DFT results

[r2SCAN] FeSi-type chromium monosilicide (001) surface, film thickness 4.5 Å (remark: doubtful): WF = 4.65 eV [experiment: CrSi (P213): work function = 3.47 eV (298 K)]
[PBE] LuF3 [P-3m1]: atomic volume = 13.8 A^3/atom
[MACE-MPA-0 (machine-learned potential)] ruthenium iridium oxide (RuIrO4) [P-421m], neutral Ir vacancy (VIr), 24 atoms per supercell, pure elements as reference: formation energy = 2.46 eV
[PET-MAD-S 1.6+D3(BJ) (machine-learned potential)] lithium iodide (10-10) surface [P63mc], film thickness 11.9 Å: surface energy γ = 0.23 J/m²
[PBE] gamma-titanium monoaluminide (110) surface [P4/mmm], film thickness 12.0 Å: WF = 4.06 eV
[HSE06@PBE] ordered Hf0.5Zr0.5O2 (010) surface [P21/m], film thickness 5.4 Å: valence band maximum below the vacuum level = 6.71 eV
[PBE] aluminum indium oxide (AlInO3) [P63/mmc], (10-10) surface, film thickness 8.5 Å: conduction band minimum below the vacuum level = 4.44 eV
[PBE] AlBP2 [C2/m], (100) surface, 17.7 Å film: density of electronic states g(E) within roughly 0.2 eV on either side of the Fermi level = 0.177 states/eV per atom
[r2SCAN] PaPt3 [P63/mmc], (0001) surface, 5.0 Å film: density of electronic states g(E) within roughly 0.2 eV on either side of the Fermi level = 0.445 states/eV per atom
[PBEsol] scandium manganese nickel phosphide (ScMnNi2P2) [Pmc21], (010) surface, film thickness 20.6 Å: net magnetic moment μ = 0.52 μ_B/atom
[r2SCAN+rVV10] thortveitite-type Mg2As2O7 [C2/m], (110) surface, 15.3 Å film: calculated min. direct gap = 4.129 eV
[LAK] rock-salt NaCl [Fm-3m]: calculated VBM–CBM gap = 6.12 eV [experiment: band gap = 8.8 eV (cubic)]
[PBE] cubic strontium titanium oxide, neutral O interstitial (O_i), periodic cell with 40 atoms: total spin magnetic moment of the cell = 2 μB, max. atomic spin moment ms = 1.088 μB
[PBEsol] InGa2PAs2 (100) surface [Imm2], film thickness 8.1 Å: conduction band minimum below the vacuum level = 4.03 eV
[HSE06@PBE] rutile-type silicon(IV) oxide (100) surface, film thickness 8.4 Å: valence band maximum below the vacuum level = 10.06 eV [experiment: SiO2 (amorphous): ionisation energy = 9.4 eV]
[PBE] magnesium germanide (Mg5Ge) [R32], Mg-site In (InMg) (next to 3 Ge and 9 Mg), 1/20 substitution (remark: doubtful): density of electronic states g(E) within roughly 0.4 eV on either side of the Fermi level = 0.452 states/eV per atom
[PBEsol] ordered Sn0.25Si0.75 (11-20) surface [P3m1], 6.0 Å film with H-terminated surfaces: conduction band minimum below the vacuum level = 3.11 eV
[PBEsol] ordered In0.4Ga0.6As (100) surface [C2], film thickness 9.2 Å: avg. NN distance rNN = 2.545 Å, film thickness (nucleus to nucleus) = 7.773 Å, shortest nearest-neighbor distance = 2.442 Å
[PBEsol] tantalum vanadium carbide (Ta2VC3) [Immm], (010) surface, film thickness 8.7 Å: density of electronic states g(E) within roughly 0.2 eV on either side of the Fermi level = 0.377 states/eV per atom
[PW91] alpha-calcium dihydride, Ca-site Lu (LuCa), 1/8 substitution: calculated widest DOS gap near the Fermi level EF = 2.847 eV, calculated HOMO-LUMO gap = 0.000 eV
[PBEsol] ordered In0.5Ga0.5S (100) surface [Pmn21], film thickness 7.6 Å: conduction band minimum below the vacuum level = 4.75 eV
[SevenNet-0 (machine-learned potential)] CoCu intermetallic [P63/mmc]: E_f = 0.13 eV/atom
[HSE06@PBE] zinc-blende ZnSe (110) surface [F-43m], film thickness 8.0 Å: valence band maximum below the vacuum level = 6.38 eV [experiment: ionisation energy = 6.82 eV ((110) face, photothreshold)]
[LDA] rutile titanium(IV) oxide, Ti-site Ta (TaTi), 1/8 substitution (remark: doubtful): total spin magnetic moment of the cell = 0.222 μB, max. atomic spin moment ms = 0.026 μB